Calculated properties

- amorphous Ga-Zn oxide (Ga:Zn = 1:5), H on metal at an O vacancy holding two H (charge 0): LAK on r2SCAN geometries (remark: such values missed their lab check, which had only other elements; a learned potential made the glass; some sites include a lasting rearrangement of the glass) size of the quadrupole coupling C_Q of ²H (mean over 4 sites) 0.077 MHz, size of the quadrupole coupling C_Q of ²H (lowest of 4 sites) 0.060 MHz, size of the quadrupole coupling C_Q of ²H (highest of 4 sites) 0.094 MHz, scatter (1σ) of the size of the quadrupole coupling C_Q of ²H (over 4 sites) 0.017 MHz
- amorphous InGaZnO4, O atom (of those within 4 Å) whose 1s level changes most at an O vacancy (charge +2): r2SCAN with a full core hole (remark: such values missed their lab check; a learned potential made the glass; some sites include a lasting rearrangement of the glass) centroid of the O K-edge absorption (over 528 to 548 eV, with 1 eV broadening, calibrated to ZnO's measured peak, mean over the 4 sites where it's bonded to 2 In and 1 Ga) 538.23 eV, centroid of the O K-edge absorption (over 528 to 548 eV, with 1 eV broadening, calibrated to ZnO's measured peak, mean over the 9 sites where it's bonded to 2 In, 1 Ga and 1 Zn) 538.48 eV, centroid of the O K-edge absorption (over 528 to 548 eV, with 1 eV broadening, calibrated to ZnO's measured peak, mean over the 6 sites where it's bonded to 3 In and 1 Ga) 538.29 eV, centroid of the O K-edge absorption (over 528 to 548 eV, with 1 eV broadening, calibrated to ZnO's measured peak, mean over the 4 sites where it's bonded to 3 In and 1 Zn) 538.29 eV, centroid of the O K-edge absorption (over 528 to 548 eV, with 1 eV broadening, calibrated to ZnO's measured peak, mean over the 6 sites where it's bonded to 1 In and 2 Ga) 538.65 eV, centroid of the O K-edge absorption (over 528 to 548 eV, with 1 eV broadening, calibrated to ZnO's measured peak, mean over the 6 sites where it's bonded to 1 In, 1 Ga and 1 Zn) 538.52 eV
- O-covered Mo(110) (0.50 ML, threefold sites, 2×1), surface Mo atom (bonded to 2 O and 10 Mo, and to C of the adsorbate; 1.0 Å below the adsorbate-free surface's top heavy atom) beside reacted GaEt3 (split into C4H10Ga (on O) and C2H5 (on Mo)), adsorbed at an areal density of 0.89/nm²: r2SCAN+rVV10 (remark: other products may be lower) shortest bond length Mo-O 2.04 Å, longest bond length Mo-O 2.21 Å, shortest bond length Mo-Mo 2.56 Å, longest bond length Mo-Mo 3.23 Å, bond length Mo-C (to the adsorbate) 2.43 Å
- GaN, Ga_N center, charge +3, spin 1/2, about Cs symmetry, nucleus: Ga with 4 N at 1.92 to 1.96 Å, 4.63 Å from the atom with the most spin, mean of 2 alike: DD-PBE0 on HSE06 geometries (remark: this charge is never the stable one; the sign means little, as η is near 1) quadrupole coupling eQVzz/h of ⁶⁹Ga 12.6 MHz